When an O atom (neighbours Ga at 1.82 Å (which has 4 O), Zn at 2.04 Å (4 O), In at 2.14 Å (6 O), Zn at 2.24 Å (4 O)) in amorphous InGaZnO4 generated with a cooling rate of 3 K/ps (defect-free quenched configuration #3, spectral broadening 1 eV, measured ZnO peak used as the energy calibration standard) is calculated with r²SCAN with a full core hole (remark: such values missed their lab check; a learned potential made the glass), the oxygen K-edge XAS onset (0.25 Mb cross-section threshold) is 532.48 eV, the O K-edge absorption centroid position in the 528–548 eV window is 538.58 eV, the position of the 1st of 2 absorption peaks at the O K edge is 534.5 eV and the O K-edge absorption peak energy (2nd of 2 peaks) is 543.6 eV.